Calculated properties

Al2ZnCdLa [I-4m2]
functional: DFT-PBEsol
min. optical phonon freq. at Γ (imag. as negative): 76.89 cm^-1
ab-plane electron-phonon resistivity at 300 K: 13.68 μΩ cm
phonon-limited resistivity along the c axis at 300 K: 18.30 μΩ cm
electron-phonon coupling parameter: 0.248
electron mean free path at 300 K: 13.78 nm